First-principles data

formula	symmetry	case	functional	remark	result
NiC2N2S2	C2/m	Pt substituting for Ni, 1 in 4	rVV10	-	calculated gap between filled and empty levels 0.363 eV
Pt	-	(111) film, about 9 Å thick, with Co for the outermost Pt	PBEsol+DMFT	-	calculated band gap 0.0 eV
Y₅La₃O₁₂	Pm, no. 6	-	PBEsol	-	energy of mixing from Y2O3 and La2O3 in the Pnma structure 23.27 meV/atom; hole mass (harmonic mean over directions) 2.082 m_e
CrCuCoS₄	P222, no. 16	-	LDA	doubtful	formation energy -0.5 eV per atom
Y₂NCl₃	Pbcn, no. 60	-	MACE-MPA-0 (machine-learned potential)	-	bulk modulus 50 GPa
YScAgCu	-	(110) film, about 10 Å thick, with Lu for the outermost Y	MGGAC	-	density of states within about 0.2 eV of the Fermi level 0.868 states/eV per atom
GaCaLiN₂	P2₁/c, no. 14	(010)-oriented surface, 3.4 Å film	HSE06	-	surface energy 1.3 J/m²
CdCu₂Ca₅	Fmmm, no. 69	La substituting for Ca (LaCa) (9-fold site), 1 in 20	TM	-	density of states within about 0.4 eV of the Fermi level 0.768 states/eV per atom